Simulation summary

At the DFT (PBEsol) level, solute Sb at a Σ = 3 (110) twist boundary in BCC Mo (solute concentration at the boundary of 1 atom/0.84 nm²) (remark: the same calculation in r2SCAN missed its lab check) shows a lowest segregation energy, referenced to a substitutional site in bulk Mo (negative values favour segregation) of -0.19 eV.